Simulation summary

Task: estimate the DFT (r2SCAN) result for URhB4 (space group Pbam).
Answer: E_f -0.5 eV atom⁻¹

Q: What does r2SCAN+U+rVV10 give for KFe2O4 (space group P-1)?
A: The E_f is -1.6 eV atom⁻¹.

Q: What does DFT (r2SCAN) give for V5IrBeSi (space group Pmm2) (spin-unpolarized)?
A: The E_f is -0.5 eV atom⁻¹.

Task: estimate the DFT (r2SCAN) result for Li2Ni3PdGe2 (space group R3m).
Answer: E_f -0.4 eV atom⁻¹

Q: What does r2SCAN+rVV10 give for Na2O2·2H2O (space group C2/m)?
A: The E_f is -1.2 eV atom⁻¹.

Q: What does rev-vdW-DF2 give for RbAuO (space group I4/mmm)?
A: The E_f is -0.9 eV atom⁻¹.

Task: estimate the DFT (r2SCAN) result for LiTiReO6 (space group P312).
Answer: E_f -2.3 eV atom⁻¹

Task: estimate the DFT (r2SCAN) result for Zr2Pt3Si (space group R-3m).
Answer: E_f -1.0 eV atom⁻¹

Task: estimate the DFT (r2SCAN) result for Pd2Pt4Cu3Zn3 (space group P4/mmm) (spin-unpolarized).
Answer: E_f -0.4 eV atom⁻¹

Q: What does DFT (PBE) give for Ho6WO12 (space group R-3)?
A: The E_f is -3.4 eV atom⁻¹.

Q: What does DFT (r2SCAN) give for Cu2B2S3 (space group C2/m)?
A: The E_f is -0.3 eV atom⁻¹.

Task: estimate the DFT (r2SCAN) result for Mn3Ni8Cu2Ga3 (space group Pmmm).
Answer: E_f -0.3 eV atom⁻¹

Q: What does DFT (r2SCAN) give for defect chalcopyrite CdGa2S4?
A: The E_f is -0.8 eV atom⁻¹.

Q: What does DFT (r2SCAN) give for Na3RuO4 (space group P2/c)?
A: The E_f is -1.6 eV atom⁻¹.

Q: What does DFT (r2SCAN) give for Mn2Be3Ge3 (space group P6_3/mcm)?
A: The E_f is 0.1 eV atom⁻¹.

Q: What does DFT (PBEsol) give for Ti3HgH3 (space group Pm-3n)?
A: The E_f is -0.5 eV atom⁻¹.

Q: What does r2SCAN+U give for SrGdCrO4 (space group C2/m)?
A: The E_f is -3.1 eV atom⁻¹.

Task: estimate the DFT (PBE) result for Ta7Re3Ni6B2 (space group Amm2).
Answer: E_f -0.5 eV atom⁻¹

Task: estimate the r2SCAN+U result for CsVTcO5 (space group P21/m).
Answer: E_f -2.1 eV atom⁻¹

Q: What does r2SCAN+rVV10 give for Ca2Bi (space group I4/mmm)?
A: The E_f is -0.9 eV atom⁻¹.

Q: What does r2SCAN+U give for MnF4 (space group P-1)?
A: The E_f is -2.3 eV atom⁻¹.
Experiment gives MnF4 (phase not stated) a formation enthalpy of -1108 kJ/mol, or -2.297 eV/atom (298 K).

Q: What does DFT (r2SCAN) give for BaPdH3 (space group Pm-3m)?
A: The E_f is -0.5 eV atom⁻¹.

Q: What does DFT (r2SCAN) give for TaRhSi (space group Pnma)?
A: The E_f is -0.9 eV atom⁻¹.

Q: What does DFT (PBE) give for Ga3O3(PO4) (space group R3m)?
A: The E_f is -2.0 eV atom⁻¹.

Q: What does DFT (r2SCAN) give for Ba2Bi3F13 (space group I4mm)?
A: The E_f is -3.1 eV atom⁻¹.

Task: estimate the r2SCAN+rVV10 result for AgYS2 (space group R-3m) (no spin).
Answer: E_f -1.5 eV atom⁻¹

Q: What does DFT (PBE) give for KCuThSe3 (space group Cmcm)?
A: The E_f is -1.3 eV atom⁻¹.

Task: estimate the DFT (r2SCAN) result for TlCd2GaTe4 (space group I-42m).
Answer: E_f -0.4 eV atom⁻¹

Task: estimate the DFT (r2SCAN) result for Li2CoVO4 (space group R-3m).
Answer: E_f -2.1 eV atom⁻¹

Task: estimate the DFT (PBE) result for ZrVW8 (space group R-3m).
Answer: E_f 0.0 eV atom⁻¹

Task: estimate the r2SCAN+U result for CrWF6 (space group R3).
Answer: E_f -2.7 eV atom⁻¹

Task: estimate the DFT (r2SCAN) result for KCu2H3O2(SeO4)2 (space group C2/m).
Answer: E_f -1.0 eV atom⁻¹